Calculated properties

melt-quenched amorphous Ta$_{0.64}$Ca$_{0.16}$Fe$_{0.11}$Au$_{0.09}$ by r²SCAN (remark: a learned potential made the glass; the alloy has partly unmixed; this method failed its lab check) → vibrational thermal conductivity at 300 K 0.37 W/(m K)
melt-quenched amorphous Fe$_{0.49}$Co$_{0.2}$Al$_{0.16}$B$_{0.15}$ by r²SCAN (remark: a learned potential made the glass; this method failed its lab check) → vibrational thermal conductivity at 300 K 0.84 W/(m K)
melt-quenched amorphous Fe$_{0.67}$B$_{0.17}$P$_{0.16}$ by r²SCAN (remark: a learned potential made the glass; this method failed its lab check) → vibrational thermal conductivity at 300 K 0.79 W/(m K)
melt-quenched amorphous Fe$_{0.73}$Si$_{0.14}$Zr$_{0.13}$ by r²SCAN (remark: a learned potential made the glass; this method failed its lab check) → vibrational thermal conductivity at 300 K 0.75 W/(m K)
amorphous Fe58B35W7 by r²SCAN (remark: a learned potential made the glass; this method failed its lab check) → vibrational thermal conductivity at 300 K 0.71 W/(m K)
amorphous Co62B26Si12 by r²SCAN (remark: a learned potential made the glass; this method failed its lab check) → vibrational thermal conductivity at 300 K 0.87 W/(m K)
amorphous Fe79B14Si4Nb2Cu1 by r²SCAN (remark: a learned potential made the glass; this method failed its lab check) → vibrational thermal conductivity at 300 K 0.95 W/(m K)
melt-quenched amorphous Co$_{0.82}$Zr$_{0.18}$ by r²SCAN (remark: a learned potential made the glass; this method failed its lab check) → vibrational thermal conductivity at 300 K 0.83 W/(m K)
melt-quenched amorphous W$_{0.56}$Co$_{0.39}$Si$_{0.05}$ by r²SCAN (remark: a learned potential made the glass; some cells are partly ordered; this method failed its lab check) → vibrational thermal conductivity at 300 K 0.52 W/(m K)
melt-quenched amorphous Co-Y (25 at.% Y, balance Co) by r²SCAN (remark: a learned potential made the glass; this method failed its lab check) → vibrational thermal conductivity at 300 K 0.63 W/(m K)
melt-quenched amorphous Fe$_{0.56}$B$_{0.24}$Ta$_{0.2}$ by r²SCAN (remark: a learned potential made the glass; this method failed its lab check) → vibrational thermal conductivity at 300 K 0.57 W/(m K)
melt-quenched amorphous Fe$_{0.66}$B$_{0.17}$C$_{0.09}$Co$_{0.08}$ by r²SCAN (remark: a learned potential made the glass; this method failed its lab check) → vibrational thermal conductivity at 300 K 0.90 W/(m K)